Calculated properties

A (10-11)-oriented surface of Mg2Hf2Pt3 (R-3m) (11.7 Å thick film) was studied in rev-vdW-DF2, where its DOS near EF (about ±0.2 eV) equals 0.441 states/eV per atom.
A (101)-oriented surface of Ti5Rh4Pt (P4/mmm) (5.7 Å thick film) was studied in PET-OMat-S (machine-learned potential), where its surface energy γ equals 2.05 J/m^2.
Within PBEsol, Ir substituting for V in scheelite-type YVO4 (I41/a) (25% Ir) is found to have a computed HOMO-LUMO energy gap ΔEHL of 0.109 eV.
A neutral Nb vacancy (site 2 of 3) in Nb10Ge7 (P-31m) (34-atom cell, Ge-rich) was studied in PET-MAD-S 1.6 (machine-learned potential), where its defect formation enthalpy ΔHf equals 1.12 eV.
Within PBEsol, Sc4ZrRh5 (P4/mmm) is found to have a volume of 16.4 A^3/atom.
Hafnium on the yttrium site (Hf_Y) (5-fold site) in Y5Co2Si (Fmmm) (on 1 of 20 sublattice sites) was studied in HSE06, where its DOS near EF (about ±0.4 eV) equals 0.638 states/eV per atom.
Tantalum on the titanium site (Ta_Ti) in HfTi2Pt4Sb4 (I-42m) (on 1 of 8 sublattice sites) was studied in PBEsol (remark: doubtful), where its net spin magnetisation per cell equals 0.303 μB and its max. atomic spin moment ms equals 0.070 μB.
The (11-20) surface of TlAsF6 (R-3) (7.6 Å film) was studied in HSE06, where its computed band gap Eg equals 6.77 eV.
A (100)-oriented surface of Sn2Ge3C (Imm2) (3.9 Å thick film) was studied in r2SCAN, where its mean nearest-neighbor separation equals 2.136 Å, its geometric slab thickness excluding atomic radii equals 3.181 Å and its shortest nearest-neighbor distance equals 1.889 Å.
Gold on the silver site (Au_Ag) in AgTlO2 (R-3m) (x_Au = 25%) was studied in WC, where its DOS near EF (about ±0.4 eV) equals 0.300 states/eV per atom.
Pb5GeSe6 (P-62m) was studied in HSE06, where its electron effective mass m* equals 0.14 m0.
A (100)-oriented surface of Hg2ZnSTe2 (I-4m2) (6.5 Å thick film) was studied in r2SCAN, where its mean nearest-neighbor separation equals 2.587 Å, its geometric slab thickness excluding atomic radii equals 5.046 Å and its shortest nearest-neighbor distance equals 2.521 Å.